H$_{3}$PO$_{4}$-aided reaction of Si(OH)$_{2}$F-NHSiH$_{3}$ (SiN cluster model) with liquid water to break the Si-N bond, 3 further explicit waters, etchant at 1 mol/L, an alternative to the lowest path found, associative path by r²SCAN-D4/SMD//B3LYP-D4 (remark: this method missed its lab check; ωB97M-V's Si-N barriers are far below those from measured etch rates) → Gibbs energy barrier at 25 °C (largest rise from the reactants or any minimum reached first) 46.6 kJ/mol
otherwise clean Si$_{0.75}$Ge$_{0.25}$(001)-(2×1) coherently strained to Si (−1.0% strain), reaction Cl* + H* → HCl(g) (recombinative desorption) at neighbouring atoms of two dimers in one row (Si-Cl and Ge-H), 2.36 nm² cell by rev-vdW-DF2//r²SCAN+rVV10 (remark: not checked against measurements; one random arrangement of the alloy) → reaction energy (to the separated products) 1.88 eV
tBuCOOH adsorbed on hydroxylated α-Al2O3(0001), with 15.3 bridging OH per nm², coverage 0.73 per nm², intact by ωB97M-V//r²SCAN+rVV10 (remark: not checked against measurements) → adsorption energy (negative if bound) -1.05 eV
hcp Ru (21$\bar{3}$1) twin grain boundary with Cu solute atoms, substituting for Ru, 1.07 solute atoms per nm² by PBEsol + Landauer transport (remark: the same calculation in r2SCAN missed its lab check on pure metals' clean boundaries; may not be converged) → specific resistance added to the clean boundary's 0.038 fΩ m², specific resistance 0.805 fΩ m², mean electron reflection probability 54.9 %, Landauer conductance per area 0.6818 ×10¹⁵ S/m²
AlSb in F-43m, interstitial Cl by DD-RSH-CAM (remark: a lower state may be missing; not converged with the cell's size; spin-orbit coupling matters here, and is left out; this method missed its lab check) → transition level above valence band (+1/-1) 0.53 eV, transition level below conduction band (+1/-1) 1.26 eV
H at an interstitial site in amorphous In-Ga-Zn oxide (In:Ga:Zn = 4:1:1 at. ratio), charge 0, with H bonded to Zn at 1.73 Å, and 2.21 Å from the nearest O by DFT (r2SCAN) (remark: a learned potential made the glass) → Bader charge of H -0.19 e
reaction Mo(PhMe)2* → Mo(PhMe)* + PhMe* on Mo(110) by optB88-vdW//rev-vdW-DF2 (remark: the same calculation in rev-vdW-DF2 missed its lab check; the path may rise further; only an estimate, as no saddle converged) → activation barrier from the adsorbed reactant 1.14 eV, energy of the transition state relative to the gas-phase reactant -0.80 eV
TiO$_{2}$ (anatase, 8 f.u. cell, 1 Si in place of Ti), (101) film at +2% biaxial strain, space group Cm, the ideal anatase cell's axes by r²SCAN+rVV10 (remark: not checked against measurements) → lattice constant a 3.687 Å, lattice constant b 3.806 Å, lattice constant c 9.588 Å, volume per formula unit 33.63 Å³, largest deviation of a cell angle from 90° 1.5 degrees
wurtzite GaN with Er on 41.7% of the cation sites, stress-free, one quasi-random Ga28Er20N48 cell, uniform polarization reversal through the layered hexagonal structure by DFT (r2SCAN) (remark: the same calculation in r2SCAN+rVV10 missed its lab check; real films switch at far lower fields) → intrinsic coercive field from the path's steepest slope (forward) 17.8 MV/cm, intrinsic coercive field from the path's steepest slope (backward) 19.9 MV/cm
the gas-phase dissociation AlH2(NMe3) → AlH2 + NMe3 by B2GP-PLYP-D3(BJ)//ωB97X-D3(BJ) (remark: not checked against measurements) → bond dissociation energy at 0 K 1.19 eV
SiMe2Cl2 adsorbed on bare NiAl(110), coverage 1.08 per nm², intact by r²SCAN+rVV10 (remark: at best metastable, as a reacted form is lower in r2SCAN+rVV10) → net Bader charge on the adsorbate -0.05 e, work function change on adsorption 0.07 eV
HfO$_{2}$, polar orthorhombic phase (Pca21), (111) film at 0% biaxial strain, single domain, axis 1 the long one and 3 along the polarization as counted from fluorite by DFT (LDA) (remark: not checked against measurements) → piezoelectric constant d33,f of a clamped film (along its normal) -1.45 pm/V
gaseous Pd(OAc), name: (acetato)palladium by binary-encounter-Bethe (BEB) theory on Hartree-Fock orbitals with an ωB97M-V threshold (remark: not checked against measurements; its ionization threshold is unsure; Hartree-Fock's electronic state may differ from DFT's) → total electron-impact ionization cross section at 10 eV 0.0773 Å², total electron-impact ionization cross section at 12 eV 0.356 Å², total electron-impact ionization cross section at 15 eV 1.43 Å², total electron-impact ionization cross section at 20 eV 3.91 Å², total electron-impact ionization cross section at 30 eV 7.78 Å², total electron-impact ionization cross section at 50 eV 11.3 Å²
gaseous C2H6, 10 Pa in 100 Pa of N2 by unimolecular rate theory on CCSD(T)//PBE0-D3(BJ) (remark: the same calculation in ωB97M-V missed its lab check on main-group rates; faster routes may be missing) → log10 of an upper bound on the total one-step unimolecular decomposition rate in s⁻¹ (100 °C) -34.4, log10 of an upper bound on the total one-step unimolecular decomposition rate in s⁻¹ (200 °C) -23.7, log10 of an upper bound on the total one-step unimolecular decomposition rate in s⁻¹ (300 °C) -16.8, log10 of an upper bound on the total one-step unimolecular decomposition rate in s⁻¹ (400 °C) -12.0
Rh(111) (clean surface), surface Rh atom (bonded to 9 Rh, and to N of the adsorbate; 0.2 Å above the adsorbate-free surface's top heavy atom) beside intact adsorbed SiMe3(NMe2), coverage 1.01 per nm² by RPBE ΔSCF on r²SCAN+rVV10 geometries (remark: its lab check passed, but had no case like this) → core-level Rh 3d5/2 binding energy (from the Fermi level, calibrated to one measured line) 306.99 eV, core-level Rh 3d5/2 binding-energy shift (relative to the substrate's own line) -0.23 eV
wurtzite AlN in P63mc, Ge on Al's site next to interstitial N, in its lowest form at each charge by hybrid DFT (HSE06) (remark: not checked against measurements) → lowest principal value of the elastic dipole (positive if it expands the crystal) (charge +1, Fermi level at the valence band top) 10.3 eV, middle principal value of the elastic dipole (positive if it expands the crystal) (charge +1, Fermi level at the valence band top) 13.0 eV, highest principal value of the elastic dipole (positive if it expands the crystal) (charge +1, Fermi level at the valence band top) 23.3 eV
oxygen vacancy occupied by two hydrogen atoms in low-density amorphous InGaZnO$_{4}$ (5.24 g/cm³), mean over sites by DFT (r2SCAN) (remark: a learned potential made the glass; not checked against measurements; the RPA puts such levels lower in energy) → transition level below conduction band (+2/0) -0.53 eV, transition level below conduction band (+2/0, after any downhill hop at each charge) -0.40 eV
gas-phase reaction Ir(Me-amd)(C2H4)2 + NH3 → Ir(NH2)(C2H4)2 + HMe-amd, Me-amd: N,N'-dimethylacetamidinato by CCSD(T)//PBE0-D3(BJ) (remark: not checked against measurements; the saddle lies below the separated products; the reactants first form a complex; the barrier from the reactants' complex may be much higher) → activation enthalpy at 298 K (one step, from separated reactants) -7.1 kJ/mol
the aqueous cleavage of the Si-O bond of SiF3-OSiH3 (a cluster model of SiO2) by water (helped by HF), 3 further explicit waters, etchant at 1 mol/L, associative path by r²SCAN-D4/SMD//B3LYP-D4 (remark: this method missed its lab check) → Gibbs energy of the fourth transition state relative to the separated reactants (Si-O breaks, 25 °C) 33.9 kJ/mol, Gibbs energy of the product complex relative to the separated reactants (25 °C) 20.6 kJ/mol
gas-phase dissociation SnF4(NHMe2) → SnF3(NHMe2) + F by PBE0-D3(BJ)//ωB97X-D3(BJ) (remark: not checked against measurements) → bond dissociation energy at 0 K 4.63 eV
GaEt3 adsorbed on bare bixbyite In2O3(111), coverage 0.56 per nm², intact by rev-vdW-DF2//r²SCAN+rVV10 (remark: not checked against measurements) → adsorption energy (negative if bound) -1.37 eV
the gas-phase reaction Ba(NEtMe)2 → BaH(NEtMe) + MeN=CHMe by PBE0-D3(BJ) (remark: not checked against measurements) → reaction enthalpy at 298 K 160.6 kJ/mol, reaction entropy at 298 K and 1 bar 176 J/(mol K)
gas-phase dissociative ionization e⁻ + Ge(OH)(OtBu) → Ge(OH) + OtBu⁺ (rearranged) + 2 e⁻ by r²SCAN-D4//ωB97X-D3(BJ) (remark: not checked against measurements) → thermochemical threshold energy at 0 K 9.82 eV
the aqueous equilibrium [Cu(CH2N5)(H2O)5]⁺ ⇌ [Cu(CH2N5)(OH)(H2O)3] + H2O + H⁺, ligand, in any protonation state: 5-aminotetrazolate by PBE0-D3(BJ)/SMD//B3LYP-D4 with 12 explicit outer waters (remark: the same calculation in ωB97M-V/SMD missed its lab check; the method's mean absolute error on like measurements is 2.2 log units; a structure keeps a stray imaginary mode) → pKa at 25 °C 5.2
Pd$_{5}$SnP in P4/mmm, No. 123, r2SCAN structure by hybrid DFT (HSE06) → product ρλ of resistivity and mean free path (constant mean free path, along a) 15.1 ×10⁻¹⁶ Ω m², product ρλ of resistivity and mean free path (constant mean free path, along c) 13.8 ×10⁻¹⁶ Ω m², product ρλ of resistivity and mean free path (constant mean free path, from the conductivity's mean over directions) 14.7 ×10⁻¹⁶ Ω m²
amorphous In-Ga-Zn oxide (In:Ga:Zn = 3:2:1), Ga atom (bonded to 4 O; 3.72 Å from the defect) at an O vacancy (charge 0; the missing O was bonded to 2 In and 1 Ga; nearest metals In at 1.7 Å, In at 1.8 Å, Ga at 2.4 Å, In at 3.0 Å and Ga at 3.4 Å) by DFT (r2SCAN) (remark: such values missed their lab check; a learned potential made the glass; the sign means little, as η is near 1) → quadrupole coupling C_Q of ⁷¹Ga -12.2 MHz, field-gradient asymmetry η 0.97
ZrO$_{2}$:Y,F (antipolar Pbca, Y = 6.25% of cations, F = 3.12% of anions), stress-free, one quasi-random Zr30Y2O62F2 cell by r²SCAN+rVV10 (remark: not checked against measurements) → energy relative to the polar Pca21 phase -11.4 meV per formula unit
gas-phase reaction Zr(iPr)(OMe)3 → Zr(OMe)3 + iPr by a collision-limit estimate on PBE0-D3(BJ) (remark: not checked against measurements) → log10 of an upper bound on the high-pressure rate constant in s⁻¹ (200 °C) -7.1, log10 of an upper bound on the high-pressure rate constant in s⁻¹ (300 °C) -2.3, log10 of an upper bound on the high-pressure rate constant in s⁻¹ (400 °C) 1.0
glassy HfAl$_{2}$O$_{5}$, one He atom, at one cell's lowest site, centred 2.35 Å from the nearest atom of the undisturbed glass, closest contact He to O 2.44 Å by r²SCAN+rVV10 (remark: not checked against measurements; a learned potential made the glass) → solution energy (from the free gas, negative if bound) 0.26 eV, zero-point correction to the solution energy 0.06 eV
Ir(111), with a quarter layer of O in fcc hollows (2×2), O atom (bonded to O, and to 2 Ir of the surface) of intact adsorbed O2, coverage 0.98 per nm² by RPBE ΔSCF on r²SCAN+rVV10 geometries → core-level O 1s binding energy (from the Fermi level, calibrated to one measured line) 531.37 eV
coincidence interface of RuAl(110) with Si-terminated 3C-SiC(111), matched at 13:20 surface cells, rotated by 16.1°, SiC strained by 0.8% and -1.3% by DFT (PBEsol) (remark: the same calculation in r2SCAN missed its lab check; an idealized interface; its electronic or magnetic state is unsure) → work of adhesion 4.19 J/m²
amorphous mixed oxide of indium, gallium and zinc in the atomic proportions 10:1:1, In atom (bonded to 5 O; to 6 O without the defect; 2.46 Å from the defect) at interstitial H (charge -1; as H on metal; nearest metals In at 1.9 Å, In at 2.2 Å, In at 2.5 Å, In at 3.4 Å and In at 3.6 Å) by LAK on r²SCAN geometries (remark: such values missed their lab check, which had only other elements; a learned potential made the glass; usually not the lowest form at this charge; includes a lasting rearrangement of the glass) → quadrupole coupling C_Q of ¹¹⁵In -118 MHz